First-principles data

r2SCAN+rVV10 gives BiInBa2As in P21/m, no. 11 a PDOS(E_F) of barium 5d orbitals per eV per atom of Ba of 0.41, a PDOS(E_F) of indium 5s orbitals per eV per atom of In of 0.13, a PDOS(E_F) of indium 5p orbitals per eV per atom of In of 0.52, a PDOS(E_F) of bismuth 6s orbitals per eV per atom of Bi of 0.030, a PDOS(E_F) of bismuth 6p orbitals per eV per atom of Bi of 0.34 and a PDOS(E_F) of arsenic 4s orbitals per eV per atom of As of 0.008.